First-principles data

compound	theory	remark	n-type SBH [eV]	p-type SBH [eV]
P4/nmm HfSiS(001) on P-3m1 MgCl2(0001)	r2SCAN+rVV10 with HSE06 band edges	this method failed a lab check: a barrier's change between two metals on one substrate	2.76	4.24